Calculated properties

- NiCo2F6 [P42/mnm]: r2SCAN+U root-mean-square displacement of Ni along one axis at 0 K 0.040 angstrom, root-mean-square displacement of Co along one axis at 0 K 0.041 angstrom, root-mean-square displacement of F along one axis at 0 K 0.062 angstrom
- Ba3LuRu2O9 [P63/mmc]: DFT-r2SCAN root-mean-square displacement of Ba along one axis at 0 K 0.038 angstrom, root-mean-square displacement of Lu along one axis at 0 K 0.028 angstrom, root-mean-square displacement of Ru along one axis at 0 K 0.030 angstrom, root-mean-square displacement of O along one axis at 0 K 0.060 angstrom